First-principles data

α-quartz silica, B–As complex (BSi–AsSi), charge 0, C1 symmetry, local vibrational mode: the highest of 3, in a phonon gap / DFT (r2SCAN) (remark: the structure may be metastable in r2SCAN) / KE(defect B)/KE(mode): 0.28 / fraction of the mode's kinetic energy on one O atom 1.73 Å from the defect B atom: 0.22 / mode kinetic energy fraction on the larger contributor of 2 nearby Si atoms: 0.09 / fraction of the mode's kinetic energy on a nearby Si atom (smaller contribution of 2 such atoms): 0.08 / fractional contribution to the mode's kinetic energy from the largest contributor of 3 oxygen atoms 1.42 Å from the defect's boron: 0.07 / mode kinetic energy fraction on O at 1.42 Å from the defect B atom (2nd highest value among 3 such neighbors): 0.06
4H-silicon carbide in P6$_{3}$mc, N–Mg complex (NC–MgSi), 4H polytype, charge -1, Cs symmetry, local vibrational mode: the highest of 2, in a phonon gap / DFT (r2SCAN) / KE(defect N)/KE(mode): 0.55 / squared amplitude of the normalised mass-weighted eigenvector on a Si atom 1.82 Å from the defect N, larger of 2 such values: 0.08 / kinetic energy fraction of the mode localized on the smaller contributor of the 2 Si neighbors at 1.82 Å from the defect N: 0.07 / angle between the c axis and the displacement of the defect N atom: 88 degrees